| formula | space group | case | method | remark | result |
|---|---|---|---|---|---|
| cubic ordered Ga0.75Al0.25P(331) slab | No. 215 | - | r2SCAN+rVV10 | may be polar | γ_surf 1.3 J/m^2 |
| tetragonal lead bismuth niobate (PbBi2Nb2O9) | No. 139 | - | DFT-HSE06 | - | enthalpy of formation -1.9 eV atom⁻¹ |
| orthorhombic Dy2HfS5(001) slab | No. 62 | - | DFT-r2SCAN | 4f levels left out | VBM depth below vacuum 6.4 eV |
| monoclinic Sn3GeO5 | No. 4 | - | DFT-r2SCAN | - | magnetic moment 0.0 μ_B/atom |
| Cu2ZnGeTeS3 | Cm | temperature: 300, mass of: Zn, mass: 200.6 | Boltzmann equation in r2SCAN, with Zn's mass set to 200.6 | - | share of κ_lat due to interband phonon tunnelling at 300 K (r2SCAN, Boltzmann equation, mass substitution on one element) 1.69 %; four-phonon contribution to the total scattering rate of heat-carrying phonons at 300 K with one element's mass modified (BTE, r2SCAN) 10.7 %; κ-weighted median phonon MFP at 300 K with mass substitution on one element (Boltzmann transport, r2SCAN meta-GGA) 161.2 nm; κ_ph,a (300 K, r2SCAN BTE, modified mass for one atomic species) 5.49 W/m-K; b-axis lattice thermal conductivity at 300 K (BTE, r2SCAN) with the atomic mass of one element changed 4.53 W/m-K; r²SCAN Boltzmann transport lattice thermal conductivity κ_lat along c at 300 K with an artificial mass for one element 4.74 W/m-K |
| cubic zinc polonide (ZnPo) | No. 216 | - | DFT-r2SCAN | - | incompressibility 42 GPa |
| trigonal TlMo6O17 | No. 164 | - | DFT-r2SCAN | - | cell volume per atom 16 Å³ per atom |
| orthorhombic cesium tetrabromogallate (CsGaBr4) | No. 62 | - | DFT-r2SCAN | - | cell volume per atom 39 Å³ per atom |